Simulation summary

the gas-phase ion-pair formation e⁻ + InMe(SiMe3) → In(SiMe3)⁺ + CH3⁻ + e⁻ was studied in PBE0-D3(BJ)//ωB97X-D3(BJ) (remark: not checked against measurements), where its reaction threshold energy from thermochemistry at 0 K equals 7.72 eV. the gas-phase dissociative electron attachment e⁻ + CHF2OCH3 → CHF2OCH2⁻ + H (parent molecule: difluoromethyl methyl ether) was studied in ωB97M-V//ωB97X-D3(BJ) (remark: not checked against measurements), where its reaction threshold energy from thermochemistry at 0 K equals 3.42 eV. F⁻ formation from gaseous SiF(NH₂) by electron-induced ion-pair dissociation, leaving Si(NH₂)⁺ was studied in ωB97M-V//ωB97X-D3(BJ) (remark: not checked against measurements), where its reaction threshold energy from thermochemistry at 0 K equals 9.69 eV. Within B2GP-PLYP-D3(BJ)//ωB97X-D3(BJ), the gas-phase dissociative electron attachment e⁻ + SiH(OEt)2 → SiH(OEt) + OEt⁻ (remark: not checked against measurements) is found to have a reaction threshold energy from thermochemistry at 0 K of 1.76 eV. the gas-phase dissociative electron attachment e⁻ + AlCl3(NCMe) → AlCl3⁻ + MeCN (NCMe: acetonitrile) was studied in B2GP-PLYP-D3(BJ)//ωB97X-D3(BJ) (remark: not checked against measurements), where its reaction threshold energy from thermochemistry at 0 K equals -0.06 eV. Within r²SCAN-D4//ωB97X-D3(BJ), the gas-phase dissociative ionization e⁻ + SnHBr3 → SnHBr2 + Br⁺ + 2 e⁻ (remark: not checked against measurements) is found to have a reaction threshold energy from thermochemistry at 0 K of 14.92 eV. Within ωB97M-V//ωB97X-D3(BJ), the reaction Sb(NH₂)₂(g) + e⁻ → Sb(NH₂)(g) + NH₂⁻(g) (remark: not checked against measurements; a ground state's spin is unsure) is found to have a reaction threshold energy from thermochemistry at 0 K of 1.95 eV. Within ωB97M-V//ωB97X-D3(BJ), the gas-phase dissociative ionization e⁻ + GaCl2(NEtMe) → GaCl2 + NEtMe⁺ (rearranged) + 2 e⁻ (remark: not checked against measurements) is found to have a reaction threshold energy from thermochemistry at 0 K of 8.30 eV.